* Cd2TeSe (space group P3m1), (10-12) surface plane, outermost layer half a plane of Cd, subsurface Te, from the bulk band edges: DFT-HSE06 conduction band minimum below the vacuum level 4.71 eV
* TeSe2 (space group R-3m), (01-18) surface plane, outermost layer Se, subsurface Te, from the bulk band edges: DFT-HSE06 conduction band minimum below the vacuum level 4.82 eV
* AgCrF4 (space group P2_1/c), (10-1) surface plane, outermost layer F, subsurface F and AgCr, from the bulk band edges: DFT-HSE06 conduction band minimum below the vacuum level 4.03 eV
* LaY3O6 (space group C2), (20-1) surface plane, outermost layer LaO2, subsurface Y2O, from the bulk band edges: DFT-HSE06 conduction band minimum below the vacuum level 0.37 eV
* Mg2CdTeSe2 (space group Cmc2_1), (310) surface plane, outermost layer MgCdTeSe, subsurface MgSe, from the bulk band edges: DFT-HSE06 conduction band minimum below the vacuum level 3.71 eV
* SrHf(BO3)2 (space group R-3), (0001) surface plane, outermost layer half a plane of Sr, subsurface BO3, from the bulk band edges: DFT-r2SCAN conduction band minimum below the vacuum level -0.89 eV
* MgSnF4 (space group P-1), (001) surface, ending in Sn over 2 F, from the bulk band edges: DFT-r2SCAN conduction band minimum below the vacuum level 2.07 eV
* Ca2Ni3O8 (space group C2/m), (100) surface plane, outermost layer Ca, subsurface 4 O, from the bulk band edges: r²SCAN+U conduction band minimum below the vacuum level 1.92 eV
* Li2CoSiO4 (space group Pna21), (210) surface, ending in 2 Li over 2 O, from the bulk band edges: r²SCAN+U conduction band minimum below the vacuum level 1.33 eV
* BeCdSn2As4 (space group I-42m), (110) surface plane, outermost layer half a plane of As, subsurface BeCdAs2, from the bulk band edges: r²SCAN+rVV10 conduction band minimum below the vacuum level 4.72 eV
* C12H8Ag2FeN8 (space group C2/c), (010) surface plane, outermost layer half a plane of H, subsurface 2 C, 2 N, half a plane of H and 2 C, from the bulk band edges: DFT-HSE06 conduction band minimum below the vacuum level 2.70 eV
* SrSiN2 (space group P21/c), (100) surface, ending in Sr over 2 N, from the bulk band edges: DFT-r2SCAN conduction band minimum below the vacuum level -1.19 eV
* thortveitite-type scandium pyrogermanate (space group C2/m), (111) surface plane, outermost layer O, subsurface O and Sc, from the bulk band edges: DFT-HSE06 conduction band minimum below the vacuum level 1.86 eV
* CuBSeS (space group Cc), (010) surface plane, outermost layer S, subsurface B, from the bulk band edges: DFT-r2SCAN conduction band minimum below the vacuum level 3.35 eV
* NiGeO3 (space group R-3), (01-12) surface plane, outermost layer O, subsurface O and NiGe, from the bulk band edges: r²SCAN+U conduction band minimum below the vacuum level 3.42 eV
* Ru2TiSi (space group Fm-3m), (100) surface plane, outermost layer half a plane of Ru, subsurface TiSi, from the bulk band edges: DFT-HSE06 conduction band minimum below the vacuum level 2.42 eV
* LaMn2O5 (space group Pbam), (010) surface, ending in 2 O over La, from the bulk band edges: r²SCAN+U conduction band minimum below the vacuum level 4.88 eV
* C4H14MnN8O6 (space group P-1), (121) surface plane, outermost layer O, subsurface H, from the bulk band edges: r²SCAN+rVV10 conduction band minimum below the vacuum level 4.82 eV
* bismuth octaborate (space group P-1), (101) surface plane, outermost layer B, subsurface half a plane of O, half a plane of B, half a plane of O, O and O, from the bulk band edges: DFT-r2SCAN conduction band minimum below the vacuum level 1.74 eV
* K2Ni(H2P2O7)2·2H2O (space group P-1), (100) surface plane, outermost layer H (out of HO), subsurface O (out of HO) and K, from the bulk band edges: r²SCAN+U conduction band minimum below the vacuum level 1.58 eV
* rhombohedral FeF3 (space group R-3c), (10-14) surface, ending in F over FeF, from the bulk band edges: DFT-HSE06 conduction band minimum below the vacuum level 6.83 eV
* BaInGaF6 (space group P3m1), (11-22) surface plane, outermost layer F, subsurface half a plane of F and GaF, from the bulk band edges: DFT-r2SCAN conduction band minimum below the vacuum level 1.27 eV
* Ba4SrSn5O15 (space group P4/mmm), (100) surface plane, outermost layer Sn5O10, subsurface Ba4SrO5, from the bulk band edges: DFT-HSE06 conduction band minimum below the vacuum level 3.89 eV
* ZnSiAsP (space group I2_12_12_1), (110) surface plane, outermost layer ZnSiAs2, subsurface ZnSiP2, from the bulk band edges: DFT-r2SCAN conduction band minimum below the vacuum level 3.99 eV